Calculated properties

When Cs2NaInF6 (space group Fm-3m) is calculated with r²SCAN, the computed lowest direct band-gap energy E_dir is 6.548 eV.
When In3Al3PAs5 (space group P3m1) (+3% biaxial strain in the (0001) plane, other dimensions held) is calculated with HSE06@PBE, the computed band gap is 1.09 eV.
When NiPtGeSi (space group Pm) is calculated with GGA-PBE, the cell volume per atom is 14.7 Å^3/atom.
When TiTaGeSi3 (space group C2) (-3.6% biaxial strain in the (100) plane) is calculated with GGA-PBE, the distance from silicon to the furthest atom in its first coordination sphere is 3.306 Å and the out-of-plane strain ε_⊥ for the (100) orientation is 1.700 %.